Calculated properties

Sn₃Ni₄Sb (space group C2/m) by SevenNet-l3i5 (machine-learned potential) => v_t (polycrystal) 1.995 km/s, Debye temperature (elastic) 258.1 K
HgCd₃SeS₃ (space group Ima2) by Stillinger-Weber (force field) => v_t (polycrystal) 2.435 km/s, Debye temperature (elastic) 273.4 K
VCu₃Se₂Te₂ (space group I4̄m2) by MACE-MPA-0 (machine-learned potential) => v_t (polycrystal) 1.871 km/s, Debye temperature (elastic) 212.3 K
Bi₂CoLa₄ (space group Cmmm) by DFT (PBEsol) => v_t (polycrystal) 1.651 km/s, Debye temperature (elastic) 178.1 K
Cu3AsSe4 (space group Pc) by PET-MAD-S 1.6 (machine-learned potential) => v_t (polycrystal) 1.560 km/s, Debye temperature (elastic) 188.2 K [lab value: Cu3AsSe4 (I-42m): transverse speed of sound 2.1 km/s (298 K, ultrasound); Cu3AsSe4 (sphalerite, F-43m): Debye temperature 169 K]
Zn2Al2N2SO (space group Pm) by DFT (PBEsol) => v_t (polycrystal) 3.216 km/s, Debye temperature (elastic) 459.2 K
CdSnAsP (space group Ama2), C2 order with 58% unlike pairs by PET-OMat-S (machine-learned potential) => v_t (polycrystal) 2.195 km/s, Debye temperature (elastic) 240.5 K
CoW₂Ta₂ (space group I4/mmm), same cell size and shape as Ta₂W₂Ru by r2SCAN meta-GGA => v_t (polycrystal) 2.481 km/s, Debye temperature (elastic) 326.3 K
InHg₂AgSe₂S₂ (space group Cm) by PET-OMat-S (machine-learned potential) => v_t (polycrystal) 1.553 km/s, Debye temperature (elastic) 171.4 K
Pd₂ZrMg (space group I4mm) by MACE-MPA-0 (machine-learned potential) => v_t (polycrystal) 1.839 km/s, Debye temperature (elastic) 236.5 K
Cd₂CaS₃ (space group C2/m), same cell size and shape as CaMg₂S₃ by DFT (PBEsol) => v_t (polycrystal) 2.824 km/s, Debye temperature (elastic) 352.9 K
IrAlO4 (space group Pmmm), Pmmm order with 50% unlike pairs by MACE-MPA-0 (machine-learned potential) => v_t (polycrystal) 3.253 km/s, Debye temperature (elastic) 499.4 K
Ba2PtCoSb2 (space group P-6m2) by DFT (PBEsol) => v_t (polycrystal) 1.795 km/s, Debye temperature (elastic) 196.7 K
Ca2CdO3 (space group Immm) by DFT (PBEsol) => v_t (polycrystal) 3.631 km/s, Debye temperature (elastic) 508.3 K
gallium orthovanadate (space group Cmmm) by r2SCAN meta-GGA => v_t (polycrystal) 4.461 km/s, Debye temperature (elastic) 692.2 K
MgSr₂BaTe₄ (space group P1̄) by SevenNet-l3i5 (machine-learned potential) => v_t (polycrystal) 1.741 km/s, Debye temperature (elastic) 174.4 K